DFT results

PET-MAD-S 1.6 (machine-learned potential) run on GaAl3In2N6 (P3m1) finished: bulk modulus B0 = 179 GPa
r2SCAN run on Sr3VRuO7 (I4mm) finished: magnetic moment = 0.00 μB per atom
PET-OMat-S (machine-learned potential) run on rhombohedral PbSi₇C₈ (R3m, #160), +1% biaxial strain in the (0001) plane, other dimensions held finished: elastic strain energy = 3.267 meV/atom, average in-plane stress (σxx + σyy)/2 (tensile > 0) = 4.533 GPa
PET-OMat-S (machine-learned potential) run on trigonal TaSi₂C₃ (P3m1, #156), -1% biaxial strain in the (0001) plane finished: mean atomic volume = 11.6 Å³ per atom
LDA run on tin bismuth indium telluride (SnBiInTe₄), two-dimensional crystal (remark: doubtful: the gap is so narrow that the bands may be inverted) finished: electron effective mass m* = 0.24 m_e
PBEsol run on tetragonal MnFeCo₂ intermetallic (P4mm, #99), -0.5% uniaxial strain along [100] (remark: doubtful) finished: magnetic moment = 0.61 μB per atom
PBEsol run on spinel LiCr₂O₄ finished: calculated density = 4.264 g/cm³, avg. NN distance rNN = 1.944 angstrom, lattice parameter along the a axis = 8.168 angstrom, mean distance d_avg of the 6 nearest atoms from the Cr site = 1.943 angstrom
PBE run on rhombohedral Ga₇P₄As₃ (R3m, #160) finished: formation energy = -0.38 eV atom⁻¹
r2SCAN run on Si4GeSn3 (P2), -3% biaxial strain in the (001) plane finished: maximum distance from Sn to its first-shell neighbors = 2.701 angstrom, lattice strain perpendicular to the (001) planes = 2.448 %
PET-OMAD-S (machine-learned potential) run on orthorhombic ordered Zr₀.₅Hf₀.₅Si (Pmmn, #59) finished: mean atomic volume = 17.5 Å³ per atom
PBE0 run on rhombohedral Bi₃SbTe₆ (R3m, #160) finished: computed energy band gap = 0.84 eV
CHGNet 0.3.0 (machine-learned potential) run on magnetite (Fe3O4) (Fd-3m), +2.4% uniaxial strain along [111] (remark: not the ground state) finished: elastic strain energy = -2.973 meV/atom, applied uniaxial stress (σ > 0 for tension) = 1.404 GPa